## Mg$_3$HgZn$_2$S$_2$Se$_4$ in P1, no. 1
DFT (LDA) results
Mg$_2$ZnSSe$_2$–Hg$_2$ZnSSe$_2$ mixing energy (Imm2 endmembers as reference): -4.033 meV per atom